Calculated properties

PtPd2Al (P4/mmm) by HSE (remark: without LO-TO splitting) → top optical phonon 231 cm-1
ordered Sc0.625Ga0.375N (P4mm) by PET-MAD-S 1.6 (machine-learned potential) (remark: without LO-TO splitting) → top optical phonon 725 cm-1
SrPb2Bi (P4/mmm) by HSE (remark: without LO-TO splitting) → top optical phonon 124 cm-1
LiAlS2 (P-4m2) by DFT-LDA (remark: without LO-TO splitting) → top optical phonon 501 cm-1
LaZrPd2Ge2 (P-3m1), constrained to the LaZrNi2Ge2 lattice by SevenNet-0 (machine-learned potential) (remark: without LO-TO splitting) → top optical phonon 248 cm-1
Li3ScAs2 (P-3m1) by GGA-PBEsol (remark: without LO-TO splitting) → top optical phonon 479 cm-1
In2AlGaN3As (Cm) by r²SCAN (remark: without LO-TO splitting) → top optical phonon 576 cm-1
NiPtF6 (R-3), +1.5% biaxial strain in the (10-10) plane, other dimensions held by GGA-PBEsol (remark: without LO-TO splitting) → top optical phonon 551 cm-1